First-principles data

## silicon, In–Sn defect pair (InSi–SnSi), charge 0, spin 1/2, about C3v symmetry, nucleus: Si with 4 Si at 2.34 to 2.36 Å, 7.87 Å from the atom with the most spin, mean of 3 alike
r2SCAN on HSE06 geometries results
remark: the isotropic part lacks core polarization
²⁹Si isotropic hyperfine coupling constant: -6.58 MHz
²⁹Si anisotropic HFCC A_aniso (A∥ = A_iso + 2A_aniso): -1.87 MHz

## 4H-SiC (space group P63mc), Ti on Si's site next to a vacancy of C, 4H polytype, charge +1, spin 1/2, on the hexagonal site of C and the quasi-cubic site of Si, about Cs symmetry, nucleus: Si with 4 C at 1.88 to 1.93 Å, 4.79 Å from the atom with the most spin
DD-PBE0 on HSE06 geometries results
remark: the isotropic part lacks core polarization
²⁹Si isotropic hyperfine coupling constant: -20.9 MHz
²⁹Si anisotropic HFCC A_aniso (A∥ = A_iso + 2A_aniso): -3.12 MHz

## beta-Si3N4 (space group P63/m), Al on Si's site next to interstitial O, charge +1, spin 1, about C1 symmetry, nucleus: Si with 4 N at 1.72 to 1.74 Å, 3.49 Å from the atom with the most spin
PBEsol on HSE06 geometries results
remark: the isotropic part lacks core polarization
²⁹Si isotropic hyperfine coupling constant: 7.57 MHz
²⁹Si anisotropic HFCC A_aniso (A∥ = A_iso + 2A_aniso): 0.18 MHz

## quartz (silica) (space group P3₂21, #154), Si-site Cu (CuSi), charge -1, spin 1, about C2 symmetry, nucleus: Si with 4 O at 1.58 to 1.63 Å, 3.14 Å from the atom with the most spin, mean of 2 alike
DD-PBE0 on HSE06 geometries results
remark: the isotropic part lacks core polarization
²⁹Si isotropic hyperfine coupling constant: 0.10 MHz
²⁹Si anisotropic HFCC A_aniso (A∥ = A_iso + 2A_aniso): -0.69 MHz